{"compound": "monoclinic HfO2", "space_group": "P21/c", "system": "Mg on Hf's site, charge -2, C1 symmetry", "method": "r²SCAN", "mean distance from Mg to 2 O neighbours (for the defect's Mg) [Å]": 2.045, "net spin moment [μB]": 0}